Simulation summary

Within GGA-PBE, BaSrHfTiO6 (Pmmm) (+1% biaxial strain in the (001) plane) is found to have a longest distance from Hf to its first shell of neighbours of 2.099 Å and a strain normal to the (001) plane of -0.622 %.

Within GGA-PBEsol, HfZrTi2Si4 (Pm) (biaxial ε∥ = +2.4%, (001) plane) is found to have a longest distance from Hf to its first shell of neighbours of 2.811 Å and a strain normal to the (001) plane of -1.941 %.